First-principles data

We ran MACE-MPA-0 (machine-learned potential) on AlGaInP3 in Cm ((100) in-plane biaxial strain of +0.8%) and found that its volume is 23 Å³ per atom.